First-principles data

formula; symmetry; case; method; remark; result; experiment
L12 Cu3Al; Pm-3m; -; r2SCAN; -; density of states within about 0.4 eV of the Fermi level 0.285 states/eV per atom; -
hexagonal Ti₂V₂AlN₃; P6₃/mmc; S atom occupying a N lattice site (next to 6 Ti), 16.7% S; HSE06; -; density of states within about 0.4 eV of the Fermi level 0.405 states/eV per atom; -
rhombohedral CuGaSn₂O₆; R3; Pb atom occupying a Ga lattice site, 1 in 4; PBEsol; -; density of states within about 0.4 eV of the Fermi level 0.605 states/eV per atom; -
trigonal TaWSe₂Te₂; P3m1; -; SCAN+rVV10; -; density of states within about 0.4 eV of the Fermi level 0.406 states/eV per atom; -
tetragonal Pt₂CuAl; P4/mmm; -; BEEF-vdW; -; density of states within about 0.4 eV of the Fermi level 0.228 states/eV per atom; -
hexagonal Zr₅Ir₃; P6₃/mcm; -; HISS; -; density of states within about 0.4 eV of the Fermi level 0.658 states/eV per atom; -
rhombohedral La₈P₃Se₅; R3̄m; -; LDA; -; density of states within about 0.4 eV of the Fermi level 0.384 states/eV per atom; -
MAX-phase Ti₂AlN; -; Na atom occupying an Al lattice site, 1 in 8; r2SCAN+SOC; -; density of states within about 0.4 eV of the Fermi level 0.495 states/eV per atom; -
Cd4SnSe5; C2/m; Zn substituting for Cd (site 1 of 2), 1 in 12; r2SCAN+rVV10; -; density of states within about 0.4 eV of the Fermi level 0.098 states/eV per atom; -
TaRh2Ni; P4/mmm; neutral Rh-on-Ni antisite, 32-atom cell; HISS; -; density of states within about 0.4 eV of the Fermi level 0.475 states/eV per atom; -
monoclinic Sc₄BiSe₂; P2₁/m; neutral missing Sc atom (8-fold site), 28-atom cell; r2SCAN+SOC; -; density of states within about 0.4 eV of the Fermi level 0.673 states/eV per atom; -
trigonal Zr₂PdNi₃Al₂; P3m1; neutral missing Zr atom (next to 6 Al, 7 Ni and 1 Pd), 32-atom cell; r2SCAN; -; density of states within about 0.4 eV of the Fermi level 0.588 states/eV per atom; -
orthorhombic Hf₄BN₂; Cmcm; neutral H in an interstitial position, 42-atom cell; PBEsol; doubtful: the average over energy may be far from the value at the Fermi level itself, and can even change the other way; density of states within about 0.4 eV of the Fermi level 0.345 states/eV per atom; -
triclinic ordered TiTa₀.₇₅Nb₀.₂₅C₂; P1̄; -; SOGGA11; -; density of states within about 0.4 eV of the Fermi level 0.302 states/eV per atom; -
tetragonal YSi₃; I4/mmm; Sc atom occupying an Y lattice site (17-fold site), 1 in 8; v2-sregTM; -; density of states within about 0.4 eV of the Fermi level 0.368 states/eV per atom; -
triclinic TaWS₃Se; P1; Cl atom occupying a Se lattice site (next to 2 Ta and 1 W), 1 in 4; r2SCAN+D3(BJ); -; density of states within about 0.4 eV of the Fermi level 0.339 states/eV per atom; -
tetragonal Ti₂NbIn; P4/mmm; neutral missing Ti atom, 32-atom cell; PBEsol; -; density of states within about 0.4 eV of the Fermi level 1.078 states/eV per atom; -
orthorhombic NaBaNb₂O₆; Cmmm; -; HISS+SOC; -; density of states within about 0.4 eV of the Fermi level 0.162 states/eV per atom; -
tetragonal Cu₂NiAsS₄; I4̄2m; Ag atom occupying a Cu lattice site, 1 in 8; r2SCAN; -; density of states within about 0.4 eV of the Fermi level 0.548 states/eV per atom; -
hexagonal Ba₄CaAl₅Sn; P6̄m2; neutral missing Al atom (3-fold site), 33-atom cell; PBEsol; doubtful: the average over energy may be far from the value at the Fermi level itself, and can even change the other way; density of states within about 0.4 eV of the Fermi level 0.440 states/eV per atom; -
cubic Li₂RhGa; F4̄3m; -; PBEsol; -; density of states within about 0.4 eV of the Fermi level 0.318 states/eV per atom; -
YNiO3; Pnma; -; HSE06; -; "density of states within about 0.4 eV of the Fermi level 0.087 states/eV per atom; spin polarisation near the Fermi level 100 %; largest spin moment on one atom 1.163 μB"; YNiO3 (monoclinic perovskite, P21/c): ordered moment = 0.7 μB (for Ni, Ni4+ site of charge-disproportionated structure)
trigonal Ta₃W₃C₂N₄; P3m1; vanadium atom occupying a W lattice site (site 2 of 3), 16.7% V; rev-vdW-DF2; -; density of states within about 0.4 eV of the Fermi level 0.205 states/eV per atom; -
Ta2AlC MAX phase; P63/mmc; Au substituting for Al, 1 in 8; HSE06; -; density of states within about 0.4 eV of the Fermi level 0.291 states/eV per atom; -
AlB2-type HfB₂; P6/mmm; Cd atom occupying a Hf lattice site, 1 in 8; LDA; -; density of states within about 0.4 eV of the Fermi level 0.128 states/eV per atom; -
Ba2F5; Ibam; -; vdW-DF; -; density of states within about 0.4 eV of the Fermi level 1.027 states/eV per atom; -
orthorhombic W₂TiMoTe₈; Pmm2; -; rev-vdW-DF2; -; density of states within about 0.4 eV of the Fermi level 0.454 states/eV per atom; -
hexagonal WC; P-6m2; Mg substituting for W, 6.25% Mg; r2SCAN; -; density of states within about 0.4 eV of the Fermi level 0.280 states/eV per atom; -
Zr3N2S; P63/mmc; Br substituting for S, 1 in 6; LDA; -; density of states within about 0.4 eV of the Fermi level 0.310 states/eV per atom; -
tetragonal ordered Ta₀.₅Nb₁.₅MnRu₃; I4mm; -; r2SCAN; -; "density of states within about 0.4 eV of the Fermi level 0.506 states/eV per atom; spin polarisation near the Fermi level 9.54 %; largest spin moment on one atom 3.999 μB; energy of mixing from Ta2MnRu3 and Nb2MnRu3 in the P4/mmm structure 0.038 meV/atom"; -
tetragonal VNi₂Si₃; P4̄m2; Bi atom occupying a Si lattice site (site 1 of 3), 8.33% Bi; LDA; -; density of states within about 0.4 eV of the Fermi level 0.702 states/eV per atom; -
Sr3ScTa2O9; P-3m1; K substituting for Sr (site 2 of 2), 1 in 6; N12; -; density of states within about 0.4 eV of the Fermi level 0.153 states/eV per atom; -